hexagonal Ni3In2Sn in P6/mmm, No. 191 / r2SCAN+rVV10 / formation enthalpy: -0.2 eV per atom
monoclinic Ca2AgAuP2 in C2/m, No. 12 / DFT-r2SCAN / formation enthalpy: -0.9 eV per atom